Computed values

ordered TaMo0.5W0.5N [P4mm, tetragonal], superlattice, 1/1 stacking | r2SCAN | formation energy -0.86 eV per atom
ZrTaSeTe3 [P3m1, trigonal] | LDA (remark: doubtful: it includes the strain energy of another functional's geometry) | formation energy -0.71 eV per atom
CrMoAs4 [P-6m2, hexagonal], superlattice, 1/1 stacking | PBEsol | formation energy -0.10 eV per atom
ordered CaMo0.5W0.5O4 [I-4, tetragonal], superlattice, 1/1 stacking | HSE06 | formation energy -2.63 eV per atom
Y2PtAl [Amm2, orthorhombic] | PET-OMat-S (machine-learned potential) (remark: doubtful: it relaxed to a cell whose proportions differ from the given one's by over 8%) | formation energy -0.85 eV per atom
CdHgMg4S2Te3Se [Cm], 1 + 1 superlattice | optB88-vdW (remark: doubtful: it includes the strain energy of another functional's geometry) | formation energy -0.95 eV per atom
Sr2Fe2Bi2N [C2/m, monoclinic] | HSE06 (remark: not the ground state; doubtful: it includes the strain energy of another functional's geometry) | formation energy -0.28 eV per atom
MnSnNi6 [P4/mmm, tetragonal], superlattice, 2/2 stacking | r²SCAN+rVV10 | formation energy -0.17 eV per atom
ordered PbSi2.5Ge2.5 [P-1, triclinic], superlattice, 2/2 stacking | PET-OMat-S (machine-learned potential) | formation energy 0.18 eV per atom
TiNbAl2 [P4/mmm, tetragonal], superlattice, 1/1 stacking | r²SCAN+SOC | formation energy -0.41 eV per atom
MgZn3Hg2Te2Se4 [Cm, monoclinic] | r2SCAN | formation energy -0.62 eV per atom
Po3Bi2, sheet | r²SCAN+rVV10 (remark: doubtful: it includes the strain energy of another functional's geometry) | formation energy -0.07 eV per atom
ordered IrSn0.5Ge0.5 [Pmma, orthorhombic], superlattice, 1/1 stacking | PBEsol | formation energy -0.17 eV per atom
RhPtAg [P2/m, monoclinic], superlattice, 1/1 stacking | PBEsol | formation energy 0.08 eV per atom
AlGaSnBi2 [P4/mmm, tetragonal], superlattice, 2/2 stacking | r2SCAN (remark: doubtful: it relaxed to a cell whose proportions differ from the given one's by over 8%) | formation energy 0.23 eV per atom
SnSi4C [Cm, monoclinic] | PBEsol | formation energy 0.28 eV per atom
Ba2Zn [I4/mmm, tetragonal] | r2SCAN | formation energy -0.15 eV per atom
RhSiS [P2_1/c, monoclinic] | vdW-DF-C09 (remark: doubtful: it includes the strain energy of another functional's geometry) | formation energy -0.73 eV per atom
ordered Mo0.5W0.5Pt2 [Pmmm, orthorhombic], superlattice, 1/1 stacking | revTPSS (remark: doubtful: it includes the strain energy of another functional's geometry) | formation energy -0.37 eV per atom
ordered Zr1.5Ti1.5Sn [P-6m2, hexagonal], superlattice, 1/1 stacking | LDA (remark: doubtful: it includes the strain energy of another functional's geometry) | formation energy -0.32 eV per atom
CoNiPt2 [Pmmm], 1 + 1 superlattice | PBEsol | formation energy -0.09 eV per atom
D022 niobium trialuminide | PBEsol | formation energy -0.43 eV per atom
CuInBr4 [I-4, tetragonal] | PET-OMAD-S (machine-learned potential) | formation energy -0.73 eV per atom
ZrTiSi [Pma2, orthorhombic], superlattice, 2/2 stacking | PET-MAD-S 1.6 (machine-learned potential) | formation energy -0.63 eV per atom
ZnSbP [R3m, rhombohedral] | PET-OMat-S (machine-learned potential) | formation energy 0.16 eV per atom
ScCu2Ga3 [P6/mmm, hexagonal] | r²SCAN-L (remark: doubtful: it includes the strain energy of another functional's geometry) | formation energy -0.25 eV per atom
Hf2Al3 [Fdd2, orthorhombic] | LAK (remark: doubtful: it includes the strain energy of another functional's geometry) | formation energy -0.48 eV per atom
K6OS2 [P-3m1, trigonal] | AM05 | formation energy -0.96 eV per atom
Co2Ni2In2BiSb [Pm], 1 + 1 superlattice | vdW-DF-C09 | formation energy 0.10 eV per atom
LiCoIrSi [F-43m, cubic], superlattice, 1/1 stacking | r²SCAN+rVV10 | formation energy -0.53 eV per atom
Cu2GeTeSe2 [Cmc2_1, orthorhombic] | N12 | formation energy -0.16 eV per atom
BaZrAs2 [P6_3/mmc, hexagonal] | TM | formation energy -1.17 eV per atom